Crystal; Space group; Case; Method; Result
cubic Ba2CaMoO6; Fm-3m; +1.5% biaxial strain in the (001) plane; SCAN; "energy relative to the unstrained cell 4.845 meV/atom; mean in-plane stress, positive in tension 3.851 GPa"
rhombohedral ordered Sc0.8In0.2N; R-3m; +1.6% biaxial strain in the (0001) plane; PBE; "energy relative to the unstrained cell 7.964 meV/atom; mean in-plane stress, positive in tension 6.763 GPa"
GeTe; -; sheet, +2% biaxial strain in its plane; WC; "energy relative to the unstrained cell 6.792 meV/atom; mean in-plane stress, positive in tension 1.176 N/m"
In3GaSbAs3; Pm; -1.5% biaxial strain in the (001) plane; PBE+D3; "energy relative to the unstrained cell 4.106 meV/atom; mean in-plane stress, positive in tension -1.528 GPa"